Calculated properties

Crystal; System; Method; Remark; Result
hydroxylated α-Al2O3(0001) termination with 15.3 μ-OH/nm²; "I atom (bonded to In; accepting 2 H bonds from O; one of 3 alike) of intact adsorbed InI3, 0.73 nm⁻² coverage"; r2SCAN on r2SCAN+rVV10 geometries; -; "Bader charge of I (ground state) -0.54 e; Bader charge of I (with the core hole, counting its charge) 0.11 e; adsorbate's gain of Bader electrons with the core hole (which overstates the charge transfer) 0.17; range of the initial-state I 3d5/2 shifts over the like atoms (highest less lowest) 0.06 eV"
bare monoclinic HfO2(-111); "I atom (in I3Ti; bonded to Ti, and to 2 Hf of the surface) of reacted TiI4 (split into I3Ti (on Hf and O) and I (on Hf)), coverage 0.76 per nm²"; r2SCAN on r2SCAN+rVV10 geometries; other products may be lower; "Bader charge of I (ground state) -0.57 e; Bader charge of I (with the core hole, counting its charge) 0.05 e; adsorbate's gain of Bader electrons with the core hole (which overstates the charge transfer) 0.22"